DFT results

IrNi3Co6Al2 [P3m1]
functional: AM05
calculated E$_{gap}$: 0.0 eV

C$_{4}$H$_{10}$N$_{4}$O$_{2}$ [P-1], at a pressure of 4 GPa
functional: HSE06+D3
mean atomic volume: 7 Å³ per atom

CrLi₂RbO₄ [No. 121], ferromagnetic (001) planes stacked antiferromagnetically
functional: v2-sregTM
total magnetic moment per atom: 0.0 μ_B/atom

In$_{3}$Y$_{4}$Fe$_{2}$ [P2/m]
functional: hybrid DFT (HSE06)
remark: doubtful
mean atomic volume: 24 Å³ per atom

TaPd$_{8}$ [I4/mmm]
functional: PET-OMat-S (machine-learned potential)
ΔE$_{f}$: -0.3 eV/atom

CoNiAgCu [Pmm2], +1% uniaxial strain along [001], other dimensions held
functional: DFT (LDA)
calculated E$_{gap}$: 0.0 eV

MnSn$_{2}$TaO$_{8}$ [Immm]
functional: DFT (r2SCAN)
mean atomic volume: 12 Å³ per atom

BaZnO$_{2}$ [P3$_{1}$21], ε$_{biax}$ = -0.8% in the (10-10) plane
functional: optB88-vdW
calculated lowest direct band-gap energy E$_{dir}$: 2.545 eV

Ti$_{5}$C$_{4}$N [Immm], under biaxial strain of +2.25% in the (010) plane, other dimensions fixed
functional: DFT (PBEsol)
DOS within ~0.2 eV of E$_{F}$: 0.212 states/eV per atom
strain energy per atom: 19.72 meV per atom
avg. in-plane stress (+ = tension): 13.71 GPa

FeRu$_{6}$Zn [P4/mmm]
functional: DFT (r2SCAN)
mean atomic volume: 13 Å³ per atom

ordered SrNiSn$_{0.5}$Si$_{1.5}$ [Cm], +1.5% axial strain in the [100] direction
functional: vdW-DF-C09
DOS within ~0.4 eV of E$_{F}$: 0.464 states/eV per atom

Fe$_{2}$Si [P-3m1], +1.6% axial strain in the [0001] direction
functional: DFT (LDA)
DOS within ~0.2 eV of E$_{F}$: 0.656 states/eV per atom
spin polarisation in the vicinity of the Fermi level: 38.32 %
largest local spin magnetic moment μ$_{spin}$: 2.434 μB
MAE (positive for easy axis): -0.040 meV per atom
magnetocrystalline anisotropy energy per unit volume (positive values favor an easy axis): -0.634 MJ/m³
orbital magnetic moment of the most magnetic element: 0.016 μB

LaPdGaSi [Cmcm]
functional: MACE-MPA-0 (machine-learned potential)
bulk elastic modulus: 83 GPa

Sc$_{2}$BiSb [P-6m2]
functional: MACE-MPA-0 (machine-learned potential)
isotropic aggregate V$_{S}$: 2.371 km s⁻¹
Debye temperature from elastic constants: 262.4 K

WTaSe$_{4}$ [Cmm2]
functional: rSCAN
remark: doubtful: it includes the strain energy of another functional's geometry
ΔE$_{f}$: -0.8 eV/atom

Rh$_{3}$Ni$_{3}$Ru$_{2}$Al$_{8}$ [P4/mmm], ε$_{biax}$ = +1% in the (001) plane
functional: HISS
DOS within ~0.4 eV of E$_{F}$: 0.217 states/eV per atom
strain energy per atom: 3.047 meV per atom
avg. in-plane stress (+ = tension): 3.866 GPa

Cs2HfClBr5 [I4mm]
functional: DFT (PBEsol)
mean atomic volume: 34 Å³ per atom

Mn$_{2}$AlSi [I4/mmm], alternating spin-up and spin-down (100) planes
functional: DFT (PBEsol)
density ρ: 5.699 g/cm^3
⟨d$_{NN}$⟩: 2.537 angstrom

Y5Mn3Sb8 [R-3m]
functional: PBEsol+DMFT
largest paramagnetic-state d-shell local moment at long times: 3.952 μB
max. instantaneous d moment: 4.044 μB

B2 ScCu [Pm-3m]
functional: DFT (PBEsol)
remark: without LO-TO splitting
maximum zone-center phonon frequency (no LO-TO splitting): 194 1/cm

MnAg$_{6}$Pt$_{2}$ [Immm], nonmagnetic calculation
functional: vdW-DF2
DOS within ~0.4 eV of E$_{F}$: 1.180 states/eV per atom

Ba$_{2}$IrZnSe$_{6}$ [Fm-3m]
functional: MACE-MPA-0 (machine-learned potential)
ΔE$_{f}$: -0.8 eV/atom

Re$_{3}$Al$_{5}$ [Cmmm]
functional: BEEF-vdW
DOS within ~0.4 eV of E$_{F}$: 0.776 states/eV per atom

BaCaNH [P6$_{3}$mc]
functional: HLE17
calculated lowest direct band-gap energy E$_{dir}$: 2.427 eV

fcc Nb
functional: DFT (PBEsol)
remark: doubtful: the cell is unstable against strain in DFT
elastic modulus C$_{11}$: -25.23 GPa
elastic modulus C$_{12}$: 275.8 GPa
elastic modulus C$_{44}$: -63.15 GPa

LiAg2MoO3F3 [R3]
functional: DFT (r2SCAN)
electron band mass: 2.23 m₀

La$_{5}$Ag$_{4}$Cd [P4/mmm], ε$_{biax}$ = +2% in the (001) plane
functional: DFT (PBEsol)
DOS within ~0.2 eV of E$_{F}$: 1.117 states/eV per atom
avg. in-plane stress (+ = tension): 0.570 GPa

CuPS$_{3}$ [P4$_{2}$/mnm], at a pressure of 3 GPa
functional: DFT (r2SCAN)
hole conductivity effective mass (directional harmonic mean): 1.341 m₀

Zn$_{4}$Hg$_{3}$Se$_{3}$Te$_{4}$ [R3m]
functional: PET-OMAD-S (machine-learned potential)
remark: without LO-TO splitting
maximum zone-center phonon frequency (no LO-TO splitting): 215 1/cm

La$_{3}$Li$_{2}$Sn$_{2}$ [Immm], under biaxial strain of +2.4% in the (001) plane, other dimensions fixed
functional: vdW-DF2
DOS within ~0.2 eV of E$_{F}$: 1.013 states/eV per atom

Sc$_{2}$AuAl [P4/mmm], cell parameters taken from Sc$_{2}$AuIn
functional: DFT (PBEsol)
bulk elastic modulus: 71 GPa

Zr$_{2}$Pt$_{2}$GaBi [I-42d]
functional: PET-OMAD-S (machine-learned potential)
ΔE$_{f}$: -0.9 eV/atom